First-principles data

the reaction Mo(N(CH3)2)4* → Mo(CH3NCH2)(N(CH3)2)3* + H* on Mo(110) precovered with 14.3 Si per nm² (1.75 nm² cell) was studied in optB88-vdW//rev-vdW-DF2 (remark: the same calculation in rev-vdW-DF2 missed its lab check on clean surfaces' barriers; it binds differently on the clean surface; the clean surface's cell may differ in width), where its E_TS(covered) − E_TS(clean), both relative to the gas phase equals 2.69 eV. Within rev-vdW-DF2, the dissociation of adsorbed Ru(PF3) into adsorbed Ru and adsorbed PF3 on the Ru(0001) surface at an initial oxygen coverage of 9.8 atoms/nm² (1.02 nm² cell) (remark: this method missed its lab check on clean surfaces' barriers; the barrier may be too high, as the path starts above the reactants' lowest state; the saddle has no imaginary mode on a rigid slab; the clean surface's value is doubtful) is found to have an E_TS(covered) − E_TS(clean), both relative to the gas phase of 1.73 eV. Within optB88-vdW//rev-vdW-DF2, the reaction HCOOH* → HCO* + OH* on Rh(111) precovered with 9.9 CO per nm² (1.01 nm² cell) (remark: the same calculation in rev-vdW-DF2 missed its lab check on clean surfaces' barriers; the barrier may be too high, as the path starts above the reactants' lowest state; the clean surface's value is doubtful) is found to have an E_TS(covered) − E_TS(clean), both relative to the gas phase of 0.77 eV. Within optB88-vdW//rev-vdW-DF2, the reaction Cu(acac)2* → Cu(acac)* + acac* on Al-terminated θ-CuAl2(001) precovered with 21.9 Cu per nm² (1.83 nm² cell, acac: acetylacetonate) (remark: the same calculation in rev-vdW-DF2 missed its lab check on clean surfaces' barriers; the barrier may be far too high, as the path may not begin at the reactant's lowest pose; the surface itself rearranges; counts from the reactant's rearranged layer; the layer is metastable; the clean surface's value is doubtful; it binds differently on the clean surface) is found to have an E_TS(covered) − E_TS(clean), both relative to the gas phase of 1.19 eV.